DFT results

Si on Ta's site in amorphous Ta75Si25, mean over sites; RPBE on r²SCAN geometries (remark: not checked against measurements; a learned potential made the glass; sites were chosen for an easy hop of the host's atom); E_bind to an adjacent Ta vacancy (> 0 for attraction): 0.08 eV; activation barrier for a jump into an adjacent vacant Ta site: 0.35 eV; relative activation energy for vacancy hopping vs Ta (barrier difference less binding): -0.09 eV
a-Si3N4 with 4.3 NH2/nm² and 4.3 NH/nm², reaction [C5H7O2]* + MoCp2H2 → H* + [C5H7O2]MoH(C5H5)2 (MoCp2H2 = bis(cyclopentadienyl)dihydridomolybdenum) at a full inhibitor layer of acetylacetone (enol) (bound by Hacac + NH2* → C5H7O2* + NH3; 3.4 per nm²), less one molecule per cell,, 1.16 nm² cell, gas at 10 Pa; transition-state theory on optB88-vdW//r²SCAN+rVV10 (remark: not checked against measurements; a higher saddle may lie on the way; a spectator ligand has slipped on or left its metal; an unconfirmed saddle; its edge-sharing tetrahedra may be unusually reactive; one patch of a glass that a learned potential made; the separated products may be too high; the slab has a lower form; with estimated vibrations); log10 of net reaction events per site per second at 150 °C, disregarding competing reactions: -44.5; log10 of net reaction events per site per second at 250 °C, disregarding competing reactions: -36.3; log10 of net reaction events per site per second at 350 °C, disregarding competing reactions: -30.7
clean GaAs(110) surface, reaction Mg(C5H5)2(g) → MgC5H5* + C5H5* (dissociative adsorption; MgC5H5 goes to the Ga atom and C5H5 to the As atom) at two top atoms that surface each other across a trough (bare Ga and bare As), 1.35 nm² cell; r²SCAN+rVV10 (remark: this method missed its lab check on barriers; a lower path may exist); reaction barrier starting from an intermediate, E_act: 2.39 eV; ETS − E(separated reactants): 1.40 eV; reverse barrier: 0.44 eV; energetic span of the reaction path (largest rise from any state to a later one): 2.39 eV
H interstitial in amorphous In-Ga-Zn-O (In:Ga:Zn = 2:2:1), 168-atom sample no. 7; DD-PBE0 (remark: a learned potential made the glass; the activation energy is too high, to judge by measurements); activation energy for long-range migration out of the deepest trap site, charge +1: 1.34 eV